Calculated properties

PBEsol ΔSCF on HSE06 geometries run on SiO2 on Si3N4, N atom (bonded to 3 Si at 1.73 to 1.79 Å; 4.9 Å from the defect's centre; 3.1 Å into the amorphous Si3N4 from the interface) at an O vacancy (charge 0; 0.4 Å into the amorphous Si3N4 from the interface) in a stack (remark: atoms' shifts narrowly missed their lab check; one small model of the interface) finished: core-level N 1s binding-energy shift (relative to the same atom without the defect) = -0.03 eV, initial-state part of the N 1s shift (relative to the same atom without the defect) = -0.01 eV, final-state (screening) part of the N 1s shift (relative to the same atom without the defect) = -0.02 eV
r2SCAN-D4//ωB97X-D3(BJ) run on gas-phase ligand-exchange reaction BCl3 + SiH2I2 → BCl2I + SiH2ClI (remark: not checked against measurements) finished: activation enthalpy at 298 K (from separated reactants, singlet path) = 118.0 kJ/mol
LAK + defect scattering theory run on Al3Zr in I4/mmm, antisite aluminum on the zirconium sublattice (AlZr), D0₂₃ structure (remark: not checked against measurements) finished: residual resistivity in the dilute limit (averaged over directions) = 40.9 μΩ cm per at.%
scalar-relativistic r2SCAN run on an isolated pair of neutral Mg and Mo atoms, lowest electronic state found finished: energy of the next electron configuration found above the lowest (0.2 Å apart) = 0.72 eV, energy of the next electron configuration found above the lowest (0.45 Å apart) = 0.07 eV, energy of the next electron configuration found above the lowest (0.5 Å apart) = 0.84 eV, energy of the next electron configuration found above the lowest (0.8 Å apart) = 0.53 eV, energy of the next electron configuration found above the lowest (1 Å apart) = 0.89 eV, energy of the next electron configuration found above the lowest (1.1 Å apart) = 0.02 eV
B3LYP-D4/C-PCM run on the first intermediate in the aqueous cleavage of the Ga-As bond of Ga(OH)2(H2O)-AsH2 (a cluster model of GaAs) by H3PO4, no further explicit waters, etchant at 1 mol/L, a path on which the metal first binds the new group; at this point: with the bond whole and a new group other than water on the metal finished: Ga-As distance (bond to the leaving group) = 2.409 Å
B2GP-PLYP-D3(BJ)//ωB97X-D3(BJ) run on gas-phase dissociative ionization e⁻ + GaMe2(dmp) → GaMe2 + dmp⁺ (rearranged) + 2 e⁻, dmp: 3-dimethylaminopropyl (remark: not checked against measurements) finished: thermochemical threshold energy at 0 K = 8.79 eV
ωB97M-V//ωB97X-D3(BJ) run on reaction OsO2Cl⁺(g) → OsO2⁺(g) + Cl(g) (remark: not checked against measurements; spin-contaminated) finished: dissociation energy at 0 K = 4.09 eV
LDA run on wurtzite GaN with 16.7% Mg and 16.7% Zr on the cation sublattice, (0001) thin film under -2% biaxial strain, one quasirandom Ga32Mg8Zr8N48 supercell, monodomain state (remark: not checked against measurements) finished: elastic constant C11 = 298 GPa, elastic constant C12 = 152 GPa, elastic constant C13 = 122 GPa, elastic constant C33 = 287 GPa, elastic constant C44 = 66 GPa
r2SCAN+rVV10 run on adsorbed HfCl4 on bare Ti(0001), coverage 0.84 per nm², reacted: split into HfCl2 (on Ti) and 2 × Cl (on Ti), 2 Hf-Cl bonds opened (remark: this method missed its lab check; the slab's magnetism is unchecked; the slab's magnetism is probably much exaggerated; other products may be lower) finished: reactive adsorption energy from the gas (negative if exothermic) = -4.75 eV
HSE06 on r2SCAN+rVV10 geometries run on the 180° domain wall on (110) in polar orthorhombic (Pca21) Hf0.75Zr0.25O2, with the tetragonal pattern kept and the polar layers in register, cations ordered with one Zr in each 12-atom cell (remark: not checked against measurements; the cell's two walls differ) finished: wall energy = 326.7 mJ/m², barrier for the whole wall to move one step (with oxygen staying in its cation tetrahedron) = 56.7 mJ/m²
PBEsol run on AlNi in Pm-3m, surface step running in the [011] direction on the (100) facet with aluminum termination, for the Al atom having 12 neighbors in a 2.98 Å radius, unreconstructed one-layer steps separated by 6.1 Å terraces on vicinal (3 -1 1), minimum-energy edge termination in PBEsol with chemical potentials halfway between their limits, edge atom with fewest neighbors is Al with 7, 1 fewer Al per repeat length than bulk and terraces account for finished: outward displacement from the bulk site (normal to the vicinal surface) = 0.12 Å, mean change in its bond lengths from the bulk = 0.4 %
r2SCAN+rVV10//rev-vdW-DF2 run on cyclo[CH(SiI3)CHCHCHCH]* -> cyclo[CH(SiI2)CHCHCHCH]* + I* on Si-terminated Mo3Si(110) (remark: not checked against measurements) finished: reaction energy (each species adsorbed separately) = -1.04 eV
RPBE on rescaled rev-vdW-DF2 geometries run on F substituting for one Si atom in the top layer of the Co/Si-terminated CoSi2(110) surface, relaxed F position: off-site (remark: the same calculation in rev-vdW-DF2 missed its lab check on pure metals) finished: substitution energy (F taken from gaseous HF minus ½ H2, Si returned to solid Si) = 0.20 eV, segregation energy (from the like site 3.8 Å deep, negative if this site is favored) = -2.91 eV
ωB97M-V//ωB97X-D3(BJ) run on dissociative attachment of a free electron to LuF3 (gas phase, products LuF2⁻ and F) (remark: not checked against measurements) finished: thermochemical threshold energy at 0 K = 5.02 eV
CCSD(T)//ωB97X-D3(BJ) run on gas-phase dissociation AlCl3(SMe2) → AlCl2(SMe2) + Cl (remark: not checked against measurements) finished: bond dissociation energy at 0 K = 5.27 eV
RPBE ΔSCF on r2SCAN+rVV10 geometries run on O-precovered Ru(0001) (0.25 ML, hcp sites, 2×2), S atom (in F3S, which has no bond to the surface; bonded to 3 F) of reacted SF6 (split into F3S (with no bond to the surface) and 3 × F (on Ru)), θ = 0.99 nm⁻² (remark: its lab check passed, but had no case like this; other products may be lower; a charge-transfer final state, so the main line may lie higher) finished: core-level S 2p3/2 binding energy (from the Fermi level, calibrated to one measured line) = 168.20 eV